Calculated properties

DFT (r2SCAN) gives Sr3MnSb2O9 (#194) a net magnetic moment μ of 0.33 Bohr magnetons per atom.